Simulation summary

At the DFT (r2SCAN) level, Rb2NpZrO6 (Fm-3m) shows a nearest neighbours (Np–O) of 2.08 Å, a nearest neighbours (Zr–O) of 2.12 Å and a nearest neighbours (Rb–O) of 2.98 Å.
At the DFT (r2SCAN) level, Ru3CuGa4 (Pmmm) shows a nearest neighbours (Ru–Ga) of 2.49 Å and a nearest neighbours (Cu–Ga) of 2.57 Å.
According to DFT (r2SCAN), YbAcON (Pca2_1) has a nearest neighbours (Yb–O) of 2.22 Å, a nearest neighbours (Yb–N) of 2.30 Å and a nearest neighbours (Ac–N) of 2.51 Å.
At the DFT (r2SCAN) level, SrScZrPt2 (I-4m2) shows a nearest neighbours (Pt–Pt) of 2.68 Å, a nearest neighbours (Sc–Pt) of 2.71 Å, a nearest neighbours (Zr–Pt) of 2.71 Å and a nearest neighbours (Sr–Pt) of 3.52 Å.
At the DFT (r2SCAN) level, YNi2Zn9 (I4_1/amd) shows a nearest neighbours (Ni–Zn) of 2.48 Å and a nearest neighbours (Y–Zn) of 3.18 Å.
According to r2SCAN+rVV10, Rb2Li2PaS4 (C2/m) has a nearest neighbours (Li–S) of 2.42 Å, a nearest neighbours (Pa–S) of 2.73 Å and a nearest neighbours (Rb–S) of 3.38 Å.
According to r2SCAN+rVV10, Cs7Np3O6Cl12 (I-43d) has a nearest neighbours (Np–O) of 1.78 Å, a nearest neighbours (Np–Cl) of 2.69 Å, a nearest neighbours (Cs–O) of 3.11 Å and a nearest neighbours (Cs–Cl) of 3.48 Å.
At the DFT (r2SCAN) level, Ti3GaC (Cmcm) shows a nearest neighbours (Ti–C) of 2.10 Å and a nearest neighbours (Ti–Ga) of 2.70 Å.
At the r2SCAN+U level, Cd2NiTeO6 (P21/c) shows a nearest neighbours (Te–O) of 1.93 Å, a nearest neighbours (Ni–O) of 2.06 Å and a nearest neighbours (Cd–O) of 2.24 Å.
At the DFT (r2SCAN) level, KMgH2F (P4/mmm) shows a nearest neighbours (Mg–H) of 1.98 Å, a nearest neighbours (Mg–F) of 2.02 Å and a nearest neighbours (K–F) of 2.80 Å.
At the r2SCAN+rVV10 level, Co2PdSe6 (C2/m) shows a nearest neighbours (Co–Se) of 2.35 Å and a nearest neighbours (Pd–Se) of 2.49 Å.
At the r2SCAN+rVV10 level, Ba3Ga2As4 (C2/c) shows a nearest neighbours (Ga–As) of 2.50 Å and a nearest neighbours (Ba–As) of 3.23 Å.
According to DFT (r2SCAN), MnIr5 (P2/m) has a nearest neighbours (Ir–Ir) of 2.69 Å and a nearest neighbours (Mn–Ir) of 2.69 Å.
According to r2SCAN+rVV10, Rb6BiSb (P-6m2) has a nearest neighbours (Rb–Bi) of 3.67 Å, a nearest neighbours (Rb–Sb) of 3.67 Å and a nearest neighbours (Rb–Rb) of 3.69 Å.
According to DFT (r2SCAN), Ba7In3O2 (Cmmm) has a nearest neighbours (Ba–O) of 2.67 Å, a nearest neighbours (In–In) of 3.49 Å and a nearest neighbours (Ba–In) of 3.64 Å.
According to DFT (r2SCAN), MnPd15Zn4 (P4/mmm) has a nearest neighbours (Pd–Pd) of 2.73 Å, a nearest neighbours (Pd–Zn) of 2.73 Å and a nearest neighbours (Mn–Pd) of 2.74 Å.